Calculated properties

| formula | symmetry | case | theory | remark | result |
|---|---|---|---|---|---|
| In8IrLa2 | P4/mmm, tetragonal | neutral native In interstitial (In_{i}), supercell size: 33 atoms, reference: pure elements | PET-OMat-S (machine-learned potential) | - | E_form 1.03 eV |
| PtTi2 | I4/mmm, tetragonal | - | vdW-DF-cx | doubtful: it includes the strain energy of another functional's geometry | ΔHf -0.72 eV/atom |